DFT results

## amorphous In-Ga-Zn oxide (In:Ga:Zn = 2:1:3), O atom (bonded to 3 In; to 3 In and 1 Zn without the defect; 3.31 Å from the defect) at an O vacancy holding one H (charge -1; as H on metal; the missing O was bonded to 1 In and 2 Zn; nearest metals Zn at 1.9 Å, Zn at 2.2 Å, In at 2.4 Å, In at 2.8 Å and Zn at 3.1 Å)
r2SCAN meta-GGA results
remark: such values missed their lab check; a learned potential made the glass; it may ionize in a larger cell; metals trap two of the electrons, and in HSE06 such forms are almost never as stable as charge +1
oxygen-17 quadrupolar coupling C_Q: 4.58 MHz
asymmetry η_Q of the quadrupole coupling tensor: 0.47

## In-Ga-O in the amorphous phase (In:Ga at. ratio 3:1), O atom (bonded to 3 In and 1 Ga at 1.88 to 2.20 Å), quenched structure 3, no defects
r2SCAN with semicore states results
remark: such values missed their lab check; a learned potential made the glass
oxygen-17 quadrupolar coupling C_Q: 2.93 MHz

## a-InGaZnO4 (cooling rate 3 K/ps), O atom (bonded to 1 In and 2 Ga; 2.84 Å from the defect) at an O vacancy holding one H (charge -1; as H on metal; the missing O was bonded to 1 In, 1 Ga and 1 Zn; nearest metals In at 1.7 Å, Ga at 1.8 Å, Zn at 2.1 Å, Zn at 2.8 Å and Ga at 3.1 Å)
HSE06 on r2SCAN geometries results
remark: such values missed their lab check; a learned potential made the glass; metals trap two of the electrons, and in HSE06 such forms are almost never as stable as charge +1
oxygen-17 quadrupolar coupling C_Q: 4.04 MHz

## amorphous In-Ga-Zn oxide (In:Ga:Zn = 1:1:2), O atom (bonded to 2 In and 2 Zn; 2.87 Å from the defect) at an O vacancy holding one H (charge +1; as H on metal; the missing O was bonded to 1 In, 1 Ga and 2 Zn; nearest metals Zn at 1.9 Å, Ga at 1.9 Å, In at 2.2 Å, Zn at 2.4 Å and In at 3.4 Å)
HSE06 on r2SCAN geometries results
remark: such values missed their lab check; a learned potential made the glass
oxygen-17 quadrupolar coupling C_Q: -2.82 MHz

## amorphous In-Zn oxide (In:Zn = 2:1), O atom (bonded to 4 In; 2.96 Å from the defect) at an O vacancy holding one H (charge -1; as H on metal; the missing O was bonded to 3 In; nearest metals In at 1.5 Å, In at 2.1 Å, In at 2.4 Å, Zn at 2.4 Å and In at 3.6 Å)
r2SCAN meta-GGA results
remark: such values missed their lab check; a learned potential made the glass; it may ionize in a larger cell; metals trap two of the electrons, and in HSE06 such forms are almost never as stable as charge +1; includes a lasting rearrangement of the glass
oxygen-17 quadrupolar coupling C_Q: 1.06 MHz
asymmetry η_Q of the quadrupole coupling tensor: 0.73

## amorphous oxide with a metal composition of In:Ga:Zn = 1:3:6, O atom (bonded to 1 Ga and 3 Zn; 2.89 Å from the defect) at an O vacancy holding two H (charge +2; as one H on metal and a hydroxyl; the missing O was bonded to 1 In, 1 Ga and 1 Zn; nearest metals Ga at 2.1 Å, Zn at 2.5 Å, In at 2.7 Å, Zn at 3.3 Å and Ga at 3.5 Å)
r2SCAN meta-GGA results
remark: such values missed their lab check; a learned potential made the glass
oxygen-17 quadrupolar coupling C_Q: -1.40 MHz
asymmetry η_Q of the quadrupole coupling tensor: 0.43

## amorphous-phase In2O3, O atom (bonded to 3 In; 3.84 Å from the defect) at interstitial H (charge -1; as H on metal; nearest metals In at 2.0 Å, In at 2.0 Å, In at 2.6 Å, In at 2.8 Å and In at 3.4 Å)
r2SCAN meta-GGA results
remark: such values missed their lab check; a learned potential made the glass; usually not the lowest form at this charge
oxygen-17 quadrupolar coupling C_Q: 4.88 MHz
asymmetry η_Q of the quadrupole coupling tensor: 0.70

## Ga-Zn-O in the amorphous phase (Ga:Zn at. ratio 1:2), O atom (bonded to 1 Ga and 3 Zn; 2.61 Å from the defect) at an O vacancy holding one H (charge +1; as H on metal; the missing O was bonded to 1 Ga and 3 Zn; nearest metals Ga at 1.8 Å, Zn at 1.9 Å, Zn at 2.4 Å, Zn at 3.0 Å and Zn at 3.2 Å)
r2SCAN meta-GGA results
remark: such values missed their lab check; a learned potential made the glass
oxygen-17 quadrupolar coupling C_Q: -2.34 MHz
asymmetry η_Q of the quadrupole coupling tensor: 0.40

## amorphous In-Zn oxide (In:Zn = 1:5), O atom (bonded to 2 In and 3 Zn; to 1 In and 3 Zn without the defect; 2.94 Å from the defect) at an O vacancy (charge 0; the missing O was bonded to 3 In; nearest metals In at 1.8 Å, In at 1.9 Å, In at 2.3 Å, Zn at 3.1 Å and Zn at 3.2 Å)
r2SCAN meta-GGA results
remark: such values missed their lab check; a learned potential made the glass
oxygen-17 quadrupolar coupling C_Q: 2.16 MHz
asymmetry η_Q of the quadrupole coupling tensor: 0.29

## amorphous oxide with a metal composition of In:Ga:Zn = 1:2:1, O atom (bonded to 1 Ga and 2 Zn at 1.82 to 1.90 Å), quenched structure 1, no defects
r2SCAN with semicore states results
remark: such values missed their lab check; a learned potential made the glass
oxygen-17 quadrupolar coupling C_Q: 5.05 MHz

## amorphous oxide with a metal composition of In:Ga:Zn = 4:1:1, O atom (bonded to 2 In and 2 Zn; 3.29 Å from the defect) at an O vacancy (charge 0; the missing O was bonded to 3 In; nearest metals In at 1.5 Å, In at 1.9 Å, In at 2.9 Å, In at 3.5 Å and In at 3.7 Å)
r2SCAN meta-GGA results
remark: such values missed their lab check; a learned potential made the glass; the structure isn't a minimum in HSE06
oxygen-17 quadrupolar coupling C_Q: 1.33 MHz
asymmetry η_Q of the quadrupole coupling tensor: 0.33

## amorphous oxide with a metal composition of In:Ga:Zn = 2:2:1, O atom (bonded to 2 In and 2 Zn; 2.88 Å from the defect) at interstitial H (charge -1; as a hydroxyl; nearest metals Zn at 2.5 Å, In at 2.7 Å, Zn at 2.7 Å, In at 3.0 Å and Ga at 3.1 Å)
r2SCAN meta-GGA results
remark: such values missed their lab check; a learned potential made the glass; metals trap two of the electrons, and in HSE06 such forms are almost never as stable as charge +1
oxygen-17 quadrupolar coupling C_Q: 2.57 MHz
asymmetry η_Q of the quadrupole coupling tensor: 0.63